Sc2Na2SeTe3 in C2, no. 5, with the lattice vectors of Na2Ga2SeTe3
functional: DFT-PBEsol
mean distance to the nearest neighbour: 2.651 Å
mean distance from the Sc site to its 4 nearest neighbours: 2.674 Å